Simulation summary

tetragonal Au₂MnSc (space group P4/mmm) | MACE-MPA-0 (machine-learned potential) (remark: not the ground state) | enthalpy of formation: -0.4 eV per atom
Nb2VMo (space group P4/mmm) | MACE-MPA-0 (machine-learned potential) | enthalpy of formation: 0.0 eV per atom
TiMn2S6 (space group C2/m) | r2SCAN-L (remark: doubtful: it includes the strain energy of another functional's geometry) | enthalpy of formation: -1.0 eV per atom
tetragonal AgCu₂Au (space group P4/mmm) | HSE06 | enthalpy of formation: 0.0 eV per atom
tetragonal Ni₄Pt (space group I4/mmm) | HSE06 (remark: doubtful: it includes the strain energy of another functional's geometry) | enthalpy of formation: -0.1 eV per atom
orthorhombic Cu₃Pd₄Pt (space group Pmmm) | r2SCAN | enthalpy of formation: -0.1 eV per atom
monoclinic TiHf₃Sr₄O₁₁ (space group Pm) | HSE06 | enthalpy of formation: -3.2 eV per atom
tetragonal Al₅Ni₄Ta (space group P4/mmm) | PET-OMat-S (machine-learned potential) | enthalpy of formation: -0.6 eV per atom
tetragonal Ir₆AgPt (space group P4/mmm) | r2SCAN+SOC | enthalpy of formation: 0.3 eV per atom
SrAg2GeS4 (space group Pmn21) | HSE06 | enthalpy of formation: -0.8 eV per atom
triclinic C₈H₉NS (space group P1̄) | rVV10 | enthalpy of formation: -0.1 eV per atom
monoclinic Mo₂W₆Cr₃ (space group C2/m) | HSE06 | enthalpy of formation: 0.4 eV per atom
monoclinic Ti₆P₃Se₄S₂ (space group C2/m) | rev-vdW-DF2 | enthalpy of formation: -1.2 eV per atom
Zn4HfGeO8 (space group C2/m) | HSE06 (remark: doubtful: it includes the strain energy of another functional's geometry) | enthalpy of formation: -2.0 eV per atom
tetragonal PtSrSi₃ (space group I4mm) | PBEsol | enthalpy of formation: -0.7 eV per atom
AgBi3As2Te2 (space group P-4m2) | LDA (remark: doubtful: it includes the strain energy of another functional's geometry) | enthalpy of formation: 0.2 eV per atom